Simulation summary

Q: What does r2SCAN meta-GGA give for diffusion of interstitial indium in Ti$_2$N (dititanium nitride) (P4$_2$/mnm, #136) (remark: not checked against measurements; a lower, disordered structure isn't counted)?
A: The diffusion barrier along [001] is 0.28 eV, the E$_m$ (3D) is 2.04 eV and the highest saddle-point energy along the In diffusion path relative to bulk In is 7.05 eV.

Q: What does r2SCAN meta-GGA give for tin diffusion by exchange with a vacancy in IrO$_2$ (iridium(IV) oxide) (P4$_2$/mnm, #136) (on the Ir sublattice, in a pair with one Ir vacancy) (remark: not checked against measurements; a structure wasn't relaxed in its final electronic state; activation energies built on it missed their lab check)?
A: The E$_m$ (3D) is 4.96 eV and the highest saddle-point energy for solute jumps, relative to the most stable solute–vacancy pair is 3.42 eV.